First-principles data

Ni4TaNb3Sb4O24 [P2], gap: HSE06, wavelength: 193, period: 100, width: 30, height: 150 by Meep, on r²SCAN+U with the gap of HSE06 => WGP extinction ratio at λ = 193 nm 36.2 dB, WGP transmittance T at λ = 193 nm 29 %
NbV<sub>2</sub>O<sub>7</sub> [No. 205] by Meep, on r²SCAN => WGP extinction ratio at λ = 193 nm 15.1 dB, WGP transmittance T at λ = 193 nm 29 %